DFT results

* SnVCl6 in P-31c: r²SCAN+U+rVV10 net spin moment 0.0 Bohr magnetons per atom
* monoclinic Cs$_{2}$NpBr$_{8}$ in C2/m: r²SCAN+rVV10 net spin moment 0.3 Bohr magnetons per atom